Calculations on substitutional Y on the Si site in β-Si3N4 with DD-RSH-CAM (remark: this charge state isn't settled) yield a d_min(Y–N), q = +2 of 2.20 angstrom, an off-centre displacement of the Y atom at charge +2 of 2.23 angstrom, a d_min(Y–N), q = +1 of 2.19 angstrom, an off-centre displacement of the Y atom at charge +1 of 2.09 angstrom, a d_min(Y–N), q = 0 of 2.16 angstrom and an off-centre displacement of the Y atom at charge 0 of 2.08 angstrom.